DFT results

AgLi₃F₄ (space group No. 221) / GGA-PBEsol / mean electron mass: 0.56 electron masses
Sr3CaO4 (space group Pm-3m) / rSCAN / mean electron mass: 0.53 electron masses
TcRb₃O₄ (space group No. 121) / vdW-DF2 / mean electron mass: 1.44 electron masses
Ge₆SnSi₃C₆ (space group No. 6) / GGA-PBEsol (remark: doubtful: the gap is so narrow that the bands may be inverted) / mean electron mass: 0.22 electron masses
ZnCd₄S₃Se₂ (space group No. 8) / r²SCAN / mean electron mass: 0.13 electron masses
SnZrHf₂S₈ (space group No. 12), 2D form, 2 layers thick / r²SCAN+D3(BJ) / mean electron mass: 0.38 electron masses
Sb₂Se₂S, 2D form / r²SCAN+D4 / mean electron mass: 0.16 electron masses
Sb₆SeTe₈ (space group No. 12) / HISS / mean electron mass: 0.11 electron masses
ordered Cd₀.₈Zn₀.₂S (space group No. 44) / SG4 / mean electron mass: 0.12 electron masses
ScBi2SbSe6 (space group Cm) / HISS / mean electron mass: 0.26 electron masses
Li₄CaAsP (space group No. 10) / GGA-PBEsol (remark: doubtful) / mean electron mass: 0.41 electron masses
Ge₂SnF₈ (space group No. 12) / vdW-DF-cx / mean electron mass: 1.35 electron masses
Bi6Se2S4Te3 (space group Cm) / r²SCAN+D3(BJ) / mean electron mass: 0.18 electron masses
WSSe (space group Pmma), sheet, 1 layer / HSE06+D3(BJ) / mean electron mass: 0.31 electron masses
ordered AlP₀.₅As₀.₅ (space group No. 29) / SCAN / mean electron mass: 0.16 electron masses
CoFCl (space group P21/m), sheet, 2 layers / r²SCAN+rVV10 (remark: doubtful) / mean electron mass: 6.80 electron masses
SnBe₂SiP₄ (space group No. 82) / DFT-LDA / mean electron mass: 0.32 electron masses
PtSn₄S₅Se₅ (space group No. 8) / rev-vdW-DF2 / mean electron mass: 0.35 electron masses
ordered AlP₀.₆As₀.₄ (space group No. 5) / r²SCAN (remark: doubtful) / mean electron mass: 0.32 electron masses
Pb₄Sr₄S₄TeSe₃ (space group No. 160) / OFR2 / mean electron mass: 0.26 electron masses
3R-silver indium oxide / DFT-LDA (remark: doubtful: the gap is so narrow that the bands may be inverted) / mean electron mass: 0.29 electron masses
Cs₃ClBr₂ (space group No. 164) / PBEsol+D3(BJ) / mean electron mass: 0.37 electron masses
Mo₃WSe₄Te₄ (space group No. 8) / DFT-LDA (remark: doubtful) / mean electron mass: 0.54 electron masses
InRhF6 (space group C2/m), sheet, 1 layer / r²SCAN+D3(BJ) / mean electron mass: 1.54 electron masses